Computed values

low-density amorphous InGaZnO4 (5.53 g/cm³), O atom (bonded to 2 In and 3 Zn; to 1 In and 3 Zn without the defect; 3.14 Å from the defect) at interstitial H (charge -1; as H on metal; nearest metals Zn at 1.6 Å, Ga at 2.0 Å, Zn at 3.0 Å, Zn at 3.1 Å and In at 3.2 Å)
functional: r2SCAN meta-GGA
remark: not checked against measurements; a learned potential made the glass; usually not the lowest form at this charge; without the cell's charged background, about 0.2 eV higher per unit of positive charge; with the core hole its sign may differ
ΔEB(O 1s, initial state) with respect to the pristine-film O average: -0.50 eV
initial-state contribution to the O 1s binding energy shift, referenced to the same atom with no defect present: -0.37 eV